Simulation summary

At the ωB97M-V without VV10//ωB97X-D3(BJ) level, gaseous Pd(acac)2 (name: bis(acetylacetonato)palladium) shows a permanent electric dipole moment of 0.00 D.
At the HSE06 level, a tantalum dopant on an aluminum site in wurtzite AlN (P6$_3$mc) (ground-state configuration in each charge state) (remark: not checked against measurements) shows a lowest principal value of the defect elastic dipole, q = +1, Fermi energy at the valence-band maximum (expansion positive) of 6.2 eV, an elastic dipole tensor, middle principal component, q = +1, E$_F$ at VBM, positive if the defect expands the lattice of 9.1 eV and a P$_{max}$(q = +1, E$_F$ = E$_{VBM}$), largest eigenvalue of the elastic dipole tensor (positive = expansion) of 9.3 eV.